Crystal & Space group & Method & Remark & Net magnetic moment [μB/atom] \\
\hline
Tm$_6$InSn intermetallic & Fm$\bar{3}$m & r²SCAN & 4f moments left out & 0.41 \\